According to r²SCAN+rVV10, SrTl2Sb4O12 [#148] has a crystal density of 6.48 g/cc and a crystal binding energy relative to isolated atoms of 4.50 eV/atom.